Crystal, Space group, Method, Result
Pa2SnS6, C2/c, r2SCAN+rVV10, stiffness coefficient c46 -5.5 GPa
YMo2Ge2C, P4/mmm, DFT (r2SCAN), stiffness coefficient c11 380 GPa; stiffness coefficient c12 78.2 GPa; stiffness coefficient c13 99.2 GPa; stiffness coefficient c33 263 GPa; stiffness coefficient c44 57.9 GPa; stiffness coefficient c66 56.5 GPa